Calculated properties

A (120)-oriented surface of Nb2VS4 (space group Pnnm) was studied in r2SCAN meta-GGA, where its surface energy equals 1.33 J/m².

A (0001)-oriented surface of TaVAuC (space group P-3m1) was studied in r2SCAN meta-GGA, where its adsorption energy of whole H2O in r2SCAN equals -0.28 eV.